{"formula": "Hf3SnO8", "sg": "Immm", "case": "substitutional Al impurity at the Hf site (Al_Hf) (site 1 of 2), 1 in 6", "xc": "PBEsol", "substitutional energy [eV]": 4.75}
{"formula": "rock-salt SiC", "sg": "Fm-3m", "case": "(001) surface, 4.1 Å film", "xc": "LDA", "work function φ [eV]": 4.87, "experimental value": "SiC (phase not stated): work function = 3.5 eV (effective Richardson value, thermionic emission)"}
{"formula": "Sc3C2F", "sg": "P-3m1", "case": "(11-20) surface, 5.0 Å film", "xc": "PBEsol", "E_vac − E_VBM [eV]": 3.45}
{"formula": "BC8 Ge", "case": "neutral Ar in an interstitial position (Ar_i), 32-atom cell", "xc": "r2SCAN", "electronic density of states near the Fermi level (within about 0.4 eV) [states/eV per atom]": 0.194}
{"formula": "LiNbO3-type MnSnO3", "case": "substitutional Bi impurity at the Sn site (Bi_Sn), 1 in 8", "xc": "PW91", "remark": "doubtful", "electronic density of states near the Fermi level (within about 0.4 eV) [states/eV per atom]": 0.189, "spin polarization near the Fermi level [%]": -30.68}
{"formula": "RhCuF8(1 0 0) slab", "sg": "Imm2", "case": "9.3 Å film", "xc": "HSE06", "highest spin magnetic moment among all atomic sites [μB]": 1.838}
{"formula": "ordered Sn0.2Ge0.8Se0.2Te0.8(11-20) slab", "sg": "R3m", "case": "8.4 Å film", "xc": "TPSS", "remark": "doubtful: it includes the strain energy of another functional's geometry", "surface formation energy [J m⁻²]": 0.22}
{"formula": "La2Pd2Cd(1 0 1) slab", "sg": "P4/mbm", "case": "5.3 Å film", "xc": "r2SCAN+rVV10", "work function φ [eV]": 2.87}
{"formula": "A15 V3Ir", "sg": "Pm-3n", "xc": "r2SCAN", "electronic density of states near the Fermi level (within about 0.4 eV) [states/eV per atom]": 0.720}
{"formula": "YSc2N3(1 1 0) slab", "sg": "I4/mmm", "case": "6.9 Å film", "xc": "PBEsol", "surface formation energy [J m⁻²]": 1.12}
{"formula": "Pb2PF", "sg": "R-3m", "case": "substitutional S impurity at the P site (S_P), 12.5% S", "xc": "r2SCAN", "lattice parameter along the a axis [angstrom]": 4.154, "lattice parameter c [angstrom]": 18.36, "doped-site bond distance d_avg, averaged over the 6 nearest neighbours [angstrom]": 2.946, "change in average atomic volume [%]": 0.433}
{"formula": "ordered ZnS0.8Te0.2", "sg": "I-4m2", "xc": "optB86b-vdW", "remark": "doubtful: it includes the strain energy of another functional's geometry", "enthalpy of formation [eV atom⁻¹]": -0.77}
{"formula": "Pd2TeSe3", "sg": "P21", "xc": "r2SCAN", "electronic density of states near the Fermi level (within about 0.4 eV) [states/eV per atom]": 0.551}
{"formula": "GaAl2PAs2(1 0 0) slab", "sg": "I-4m2", "case": "4.0 Å film", "xc": "PBE", "mean NN distance [angstrom]": 2.370, "vertical distance between the film's topmost and bottommost nuclei [angstrom]": 3.080, "shortest nearest-neighbor distance [angstrom]": 2.298}
{"formula": "SiGeN2O", "sg": "P21", "xc": "mBJ", "calculated energy gap [eV]": 5.27}
{"formula": "beta-Ge3N4", "sg": "P63/m", "case": "substitutional Al impurity at the Ge site (Al_Ge), 1 in 12", "xc": "PBE+D3(BJ)", "remark": "doubtful: the moment doesn't fit the electron count, so bands are partly filled on this k-mesh", "net spin magnetisation per cell [μB]": 0.601, "highest spin magnetic moment among all atomic sites [μB]": 0.255}
{"formula": "CuO", "sg": "P42/mmc", "xc": "PBEsol", "lattice parameter along the a axis [angstrom]": 2.906, "lattice parameter c [angstrom]": 5.123, "density [g/cm^3]": 6.106, "mean NN distance [angstrom]": 1.937, "shortest nearest-neighbor distance [angstrom]": 1.937, "experimental value": "CuO (tenorite, C2/c): density = 6.509 g/cm³ (X-ray)"}
{"formula": "ordered InGa0.5Sc1.5AsN4", "sg": "Pm", "xc": "r2SCAN", "remark": "doubtful: the cell and its end members may not have kept one structure", "excess enthalpy over a mechanical mixture of Pm In2Ga3Sc3N8 and Pm In2As3Sc3N8 [meV atom⁻¹]": 80.02}
{"formula": "ordered Sr2.5Ca0.5NbO4", "sg": "I4/mmm", "xc": "PBEsol", "V/N [Å³/atom]": 14.4}
{"formula": "ordered Sn0.25Si0.75(11-20) slab", "sg": "P3m1", "case": "6.0 Å film, hydrogen-capped", "xc": "SevenNet-0 (machine-learned potential)", "surface energy referenced to the bulk and molecular H2 [J m⁻²]": 0.045}
{"formula": "Ba2CuO2Cl", "sg": "R-3m", "case": "substitutional Zn impurity at the Cu site (Zn_Cu), 1 in 4", "xc": "PBEsol", "lattice parameter along the a axis [angstrom]": 4.242, "lattice parameter c [angstrom]": 28.17, "doped-site bond distance d_avg, averaged over the 2 nearest neighbours [angstrom]": 1.817, "change in average atomic volume [%]": 0.671}
{"formula": "CsRbPtI6", "sg": "F-43m", "xc": "HSE06@PBE", "calculated energy gap [eV]": 1.02}
{"formula": "zircon (ZrSiO4)", "case": "neutral Zr vacancy defect (Vac_Zr), 36-atom cell", "xc": "PBEsol", "calculated HOMO-LUMO gap [eV]": 0.000}
{"formula": "ordered Ba0.5Sr0.5ZrO3", "sg": "P4/mmm", "xc": "optB88-vdW", "enthalpy of formation [eV atom⁻¹]": -3.72}